Simulation summary

We ran DFT-PBEsol on Sc2Se3 (scandium sesquiselenide) in P2_1/m, monoclinic and found that its hole mass (harmonic mean over directions) is 0.350 m_e, its shear modulus (Hill average) is 25.09 GPa, its Young's modulus (Hill average) is 62.97 GPa, its Poisson's ratio (Hill average) is 0.255 and its longitudinal speed of sound in a polycrystal is 4.080 km/s. When RbKCaH4 in I4mm, tetragonal is calculated with DFT-r2SCAN (remark: doubtful), the hole mass (harmonic mean over directions) is 2.136 m_e. We ran DFT-PBEsol on Ca2CuAgTe2F2 in P-4m2, tetragonal (remark: doubtful) and found that its hole mass (harmonic mean over directions) is 0.435 m_e. When CuAgAl2STe3 in P1, triclinic is calculated with DFT (LDA), the hole mass (harmonic mean over directions) is 0.276 m_e and the energy of mixing from Cu2Al2STe3 and Ag2Al2STe3 in the C2 structure is 5.349 meV/atom. When Cs2MgI4 in I4/mmm is calculated with DFT-r2SCAN, the hole mass (harmonic mean over directions) is 0.936 m_e. We ran DFT-r2SCAN on a nanosheet of SnGeSb4Te8 in C2/m, monoclinic (1L) and found that its hole mass (harmonic mean over directions) is 0.384 m_e. When Y2ScH3I6 in Cm, monoclinic is calculated with r2SCAN+D3(BJ), the hole mass (harmonic mean over directions) is 1.333 m_e, the shear modulus (Hill average) is 16.03 GPa, the Young's modulus (Hill average) is 40.05 GPa, the energy of mixing from ScHI2 and YHI2 in the R3m structure is 7.441 meV/atom and the Poisson's ratio (Hill average) is 0.249. When Sr8BiSb3O2 in Amm2, orthorhombic is calculated with MS-PBEl, the hole mass (harmonic mean over directions) is 0.294 m_e. We ran EV93 on CaVAs2O8 in C2/m, monoclinic (remark: doubtful) and found that its hole mass (harmonic mean over directions) is 2.414 m_e. When LaAlWO6 in P312, trigonal is calculated with r2SCAN+D3(BJ) (remark: doubtful), the hole mass (harmonic mean over directions) is 1.610 m_e. When La2YLuO4Te2 in Amm2, orthorhombic is calculated with DFT-PBEsol, the hole mass (harmonic mean over directions) is 0.462 m_e, the shear modulus (Hill average) is 33.49 GPa, the Young's modulus (Hill average) is 88.21 GPa, the highest zone-centre vibration of the computed cell is 559.6 cm⁻¹, the energy of mixing from LaYO2Te and LaLuO2Te in the I4mm structure is -0.068 meV/atom and the Poisson's ratio (Hill average) is 0.317. We ran DFT-PBEsol on Ba5SrTi4O14 in Amm2 (remark: doubtful) and found that its hole mass (harmonic mean over directions) is 1.356 m_e.